First-principles data

Formula; Symmetry; System; Method; Remark; Surface energy per unit area [J m-2]
S19Sc12Sr; P6_3/mmc, No. 194; (11-22)-oriented surface; DFT (r2SCAN); -; 0.74
Nb2O10V5; P-1, No. 2; (1-20)-oriented surface; DFT (r2SCAN); -; 1.14
Cr2IrO6; P4_2/mnm, No. 136; (211)-oriented surface; DFT (r2SCAN); -; 1.56
AuBiCeO6Sr; Pm, No. 6; (100)-oriented surface; DFT (r2SCAN); may be polar; 0.83